DFT-HSE06 gives a rock-salt cadmium(II) sulfide(110) slab (13.3-Å-thick slab) an electron affinity of 4.79 eV. Experiment gives CdS (P63mc) an electron affinity of 4.5 eV (n-type). DFT (LDA) predicts that a neutral Ni vacancy (site 1 of 2) in CoNi3Si8 [Pmmm] (24-atom cell) has a density of states within about 0.4 eV of the Fermi level of 0.264 states/eV per atom. DFT-r2SCAN gives a (010) slab of orthorhombic Au2O3 (digold trioxide) [No. 43] (9.6-Å-thick slab) an ionization energy of 6.72 eV. DFT-PBEsol predicts that a neutral vacancy on the titanium sublattice (6-fold site) in trigonal Ti4BNS2 [No. 164] (32-atom simulation cell) has a mean outward shift of the defect site's first shell of neighbours of -0.031 Å and a largest shift of a host atom of 0.062 Å.